Simulation summary

- rock-salt lead telluride, +3.6% uniaxial deformation along [111]: r²SCAN+rVV10 calculated electronic band gap 0.68 eV; vs expt.: unstrained PbTe (Fm-3m): band gap = 0.32 eV (298 K)
- SrAgPd₂Ga [I4̄m2]: vdW-DF3-opt2 calculated electronic band gap 0.00 eV